formula	symmetry	method	result
orthorhombic Cs₆Tl₄Ca₅Cl₂₀	Imm2	r²SCAN+rVV10	mass density 3.70 g/cm^3; E_hull (compound itself excluded from the hull) 40 meV per atom; cohesive energy per atom 3.76 eV per atom
rhombohedral Ti₃O	R3̄c	r²SCAN	mass density 4.84 g/cm^3; E_hull (compound itself excluded from the hull) -12 meV per atom; DOS at E_F 0.43 per eV per atom
tetragonal Pb₄SnSe₅	I4/m	r²SCAN+rVV10	mass density 7.81 g/cm^3; E_hull (compound itself excluded from the hull) 12 meV per atom; cohesive energy per atom 3.56 eV per atom
AgIr2S4	Fd-3m	GGA-PBEsol	mass density 8.14 g/cm^3; DOS at E_F 0.68 per eV per atom